Compound	Space group	Case	Theory	Remark	Ionization potential (IP) [eV]
Ba2SrTeO6(11-1) slab	No. 12	outermost layer O, subsurface 2 Ba, from the bulk band edges	HSE06	-	5.2
SmBr3(021) slab	No. 63	outermost layer Br, subsurface Sm, from the bulk band edges	r²SCAN+rVV10	4f levels left out	7.2
SrGaAlTe4(100) slab	No. 125	outermost layer 2 Te, subsurface SrGaAl, from the bulk band edges	HSE06	-	5.9
CsWCl6	C2/c	(133) surface, ending in 2 Cl (out of CsWCl6) over CsWCl4 (out of CsWCl6) and CsWCl6, from the bulk band edges	r²SCAN+U+rVV10	-	6.8
Ag2CO3	P21/m	(10-1) surface, ending in 2 O over C, from the bulk band edges	HSE06	-	5.9
SrRuF6	P-1	(10-1) surface, ending in F over F and F, from the bulk band edges	HSE06	-	8.4
NiAl2O4	P4122	(001) surface, ending in half a plane of Al over NiAlO4, from the bulk band edges	r²SCAN+U	-	6.3
Co3InSnS2	R-3m	(0001) surface, ending in half a plane of In over S, from the bulk band edges	HSE06	-	4.7